Calculated properties

r2SCAN gives the O 1s core level of Ca4IrO6 in R-3c (reference: IrO2, in space group 136) a Fermi-level-referenced binding energy (BE) of 528.71 eV, a XPS binding energy shift of -1.29 eV, a ΔBE (initial-state contribution) of -1.74 eV and a core-hole screening contribution to the binding energy shift of 0.45 eV.

r2SCAN gives the XPS N 1s signal of δ-tantalum(III) nitride in #225 (reference: TiN, in space group 225) a Fermi-level-referenced binding energy (BE) of 398.41 eV, a XPS binding energy shift of 1.24 eV, a ΔBE (initial-state contribution) of 1.31 eV and a core-hole screening contribution to the binding energy shift of -0.07 eV.